A neutral Zr vacancy (site 2 of 3) in Zr3Ta2Ti3Si8 (Pm) (32-atom cell) was studied in HSE06, where its DOS near EF (about ±0.4 eV) equals 0.333 states/eV per atom. A neutral O interstitial in RuIrO4 (Cmmm) (24-atom cell, from the pure elements) was studied in HSE06 (remark: doubtful: it includes the strain energy of another functional's geometry), where its ΔEf equals 4.70 eV. Within r²SCAN, a slab model of the (101) surface of Co2MoTi3 (around 9 Å thick, {310} surface in the parent cubic setting, substitutional Ru on the outermost Co sites) is found to have a DOS near EF (about ±0.2 eV) of 0.640 states/eV per atom, a spin polarization P close to the Fermi level of 32.22 % and a maximum site-projected spin moment of 1.329 Bohr magnetons. Within r²SCAN, the (001) face of LaO4Sb (I41/a, no. 88) (8.7-Å-thick slab) is found to have a specific surface energy of 0.88 J/m2. Within HSE06, the (10-10) face of Ag5Al (P-62m, no. 189) (4.3-Å-thick slab) is found to have a calculated VBM–CBM gap of 0.00 eV. Within rVV10, an isolated sheet of MoS6SnW (Cm, no. 8) (1-layer slab) (remark: doubtful: the gap is so narrow that the bands may be inverted) is found to have an effective mass of electrons of 0.55 m0. Neutral antisite Hf on the Pd sublattice (site 2 of 5) in HfMnPd14 (P4/mmm, no. 123) (calculated in a cell of 32 atoms) was studied in PBEsol (remark: doubtful: the average over energy may be far from the value at the Fermi level itself, and can even change the other way), where its DOS near EF (about ±0.4 eV) equals 0.935 states/eV per atom. CuGe2La2Pd (P-6m2, no. 187) was studied in r2SCAN+D3(BJ), where its DOS near EF (about ±0.4 eV) equals 0.587 states/eV per atom. MgLaAgIn (F-43m) was studied in rVV10, where its DOS near EF (about ±0.4 eV) equals 0.442 states/eV per atom. Within r²SCAN, the (11-20) surface of RbLi2YCl6 (R-3) (6.5 Å film) is found to have an E_vac − E_VBM of 7.31 eV. The (001) surface of Zr4NbC4 (I4/m) (4.7 Å film) was studied in HSE12s, where its calculated VBM–CBM gap equals 0.00 eV. Within vdW-DF-C09, P substituting for N (next to 6 Ta) in Ta2MoN3 (P-6m2) (1 in 12) (remark: doubtful: it includes the strain energy of another functional's geometry) is found to have a substitutional energy of 3.74 eV. Within PBEsol, the (010) face of ordered Ga0.5Al0.5As0.5Sb0.5 (Pmc21, no. 26) (7.2-Å-thick slab) is found to have an EA of 4.21 eV. Within rev-vdW-DF2, the (100) face of orthorhombic GeNi (Pnma, no. 62) (10.6-Å-thick slab) is found to have a calculated VBM–CBM gap of 0.00 eV. Within PBEsol, neutral antisite Co on the Ni sublattice in Co2NiPt (P4/mmm, no. 123) (32-atom supercell, referenced to the pure elements) is found to have a ΔEf of 0.07 eV. Neutral antisite Co on the Sc sublattice in CoCuScSn (F-43m, no. 216) (32-atom supercell, referenced to the pure elements) was studied in r²SCAN, where its ΔEf equals 0.57 eV. Hf2PdAu3 (P4mm) was studied in r²SCAN, where its mean atomic volume equals 17.8 A^3/atom. Within PBEsol, a neutral vacancy on the Si sublattice (site 4 of 6) in ordered Sn0.0625Ge0.5625Si0.375 (R3m, no. 160) (48-atom supercell, referenced to the pure elements) (remark: doubtful: a label or description may not fit the structure that was computed) is found to have a ΔEf of 0.93 eV. Within r2SCAN+rVV10, P substituting for S (site 1 of 3) in WMo3S3Te5 (Pm) (16.7% P) is found to have a lattice parameter along the a axis of 5.863 Å, a lattice constant b of 3.418 Å, a length of lattice vector c of 13.85 Å, a mean distance between the dopant and its 3 nearest neighbours of 2.401 Å and an atomic volume change ΔΩ/Ω0 of -0.587 %. Within HSE06, hexagonal Si2W is found to have a calculated largest gap near EF of 0.404 eV and a calculated HOMO-LUMO gap of 0.404 eV. Measurements on Si2W (hexagonal, P6222) find a band gap of 0.4 eV (film, from temperature dependence of resistivity, resistivity versus temperature). Al at the Sn position in ordered Sn0.5Si0.5C (R3m, no. 160) (on 1 of 7 sublattice sites) was studied in PBEsol, where its DOS near EF (about ±0.4 eV) equals 0.125 states/eV per atom. Within r²SCAN, a neutral vacancy on the Sn sublattice in In2SnTi5 (I4/mmm, no. 139) (calculated in a cell of 40 atoms) is found to have a DOS near EF (about ±0.4 eV) of 1.038 states/eV per atom. Al substituting for Si in Pd5SnSi (P4/mmm) (1 in 4) was studied in HSE06, where its substitutional energy equals 0.24 eV. Within PBEsol, Cr5Fe3 (Cmmm, no. 65) is found to have a net magnetization of 0.74 μB/atom.